LAK on r²SCAN geometries predicts that a Ga atom (bonded to 4 O; 2.68 Å from the defect) at an O vacancy holding one H (charge +1; as H on metal; the missing O was bonded to 3 In and 1 Ga; nearest metals In at 2.3 Å, In at 2.4 Å, Ga at 2.4 Å, In at 2.5 Å and Ga at 2.8 Å) in amorphous 2:3:1 indium-gallium-zinc oxide (remark: such values missed their lab check; a learned potential made the glass) has a C_Q(⁷¹Ga) of -16.8 MHz. HSE06 on r²SCAN geometries gives a Ga atom (bonded to 4 O; 3.54 Å from the defect) at interstitial H (charge -1; as H on metal; nearest metals Ga at 1.6 Å, Zn at 2.2 Å, Zn at 2.8 Å, Ga at 2.9 Å and Ga at 3.0 Å) in amorphous GaZnO_x (Ga/Zn = 5/1) (remark: such values missed their lab check; a learned potential made the glass; usually not the lowest form at this charge; the sign means little, as η is near 1) a C_Q(⁷¹Ga) of 18.6 MHz. HSE06 on r²SCAN geometries gives a Ga atom (bonded to 5 O; 3.71 Å from the defect) at interstitial H (charge -1; as H on metal; nearest metals Ga at 1.7 Å, In at 1.8 Å, Ga at 2.3 Å, In at 2.8 Å and Ga at 3.6 Å) in amorphous InGaO_x (In/Ga = 1/5) (remark: such values missed their lab check; a learned potential made the glass; usually not the lowest form at this charge) a C_Q(⁷¹Ga) of 20.2 MHz. r²SCAN with semicore states predicts that a Ga atom (bonded to 5 O at 1.85 to 1.98 Å) in amorphous GaZnO_x (Ga/Zn = 2/1) (defect-free, melt-quenched sample 5) (remark: such values missed their lab check; a learned potential made the glass) has a C_Q(⁷¹Ga) of 30.4 MHz. HSE06 on r²SCAN geometries predicts that a Ga atom (bonded to 4 O; 3.56 Å from the defect) at interstitial H (charge -1; as H on metal; nearest metals Ga at 1.5 Å, In at 2.7 Å, Ga at 2.8 Å, Ga at 3.5 Å and Ga at 3.6 Å) in amorphous InGaO_x (In/Ga = 1/2) (remark: such values missed their lab check; a learned potential made the glass; usually not the lowest form at this charge; includes a lasting rearrangement of the glass) has a C_Q(⁷¹Ga) of 19.1 MHz.